{"compound": "Zn₂₃N₁₆", "space_group": "P1, no. 1", "system": "(1 0 1̄)-oriented surface", "method": "r2SCAN", "surface energy per unit area [J/m2]": 1.1}
{"compound": "ZrNbNi6", "space_group": "Cmmm", "system": "(101) surface, no spin", "method": "PBEsol", "surface energy per unit area [J/m2]": 2.3}
{"compound": "ZrPtSi", "space_group": "Pnma, no. 62", "system": "(2 1 0)-oriented surface", "method": "r2SCAN", "surface energy per unit area [J/m2]": 1.9}
{"compound": "Y3Co8Ge", "space_group": "P63/mmc", "system": "(10-11) surface", "method": "r2SCAN", "surface energy per unit area [J/m2]": 1.7}
{"compound": "Rh₃BO₆", "space_group": "Pnma, no. 62", "system": "(1 0 1)-oriented surface", "method": "r2SCAN", "surface energy per unit area [J/m2]": 1.6}
{"compound": "Co3NiSi4", "space_group": "Pm", "system": "(101) surface", "method": "r2SCAN", "surface energy per unit area [J/m2]": 2.3}
{"compound": "LiSc3O4", "space_group": "I4/mmm", "system": "(101) surface", "method": "r2SCAN", "surface energy per unit area [J/m2]": 1.5}
{"compound": "RaAcS₂", "space_group": "R3̄m, no. 166", "system": "(101̄7)-oriented surface", "method": "PBEsol", "surface energy per unit area [J/m2]": 0.6}